Computed values

Within DFT (r2SCAN), orthorhombic intermetallic TaNb14Pd (Cmmm) is found to have a nearest neighbours (Nb–Nb) of 2.79 Å, a nearest neighbours (Ta–Nb) of 2.80 Å and a nearest neighbours (Nb–Pd) of 2.83 Å.
Within r2SCAN+rVV10, monoclinic Br7FTl3 (Cm) is found to have a magnetic moment of 0.1 μB per atom.
Within DFT (r2SCAN), monoclinic La8CuSi2 (lanthanum copper silicide) (C2/m) is found to have a shear modulus of 17.1 GPa, a Young's modulus of 44.4 GPa, a Poisson ratio of 0.30, a density of 6.20 g/cm³, a hydrostatic bulk modulus of 34.7 GPa and a universal anisotropy index of 1.1.
rhombohedral intermetallic Mg2Au4ZnAl (R-3m) was studied in DFT (r2SCAN), where its computed band gap with spin-orbit coupling equals 0.00 eV.